Zr2Co2Sn (space group Cmmm) was studied in LDA, where its volume equals 16.5 Å³/atom.